## Zr2Co12P7 in P-6, No. 174
r2SCAN results
volume per atom: 11.4 Å3/atom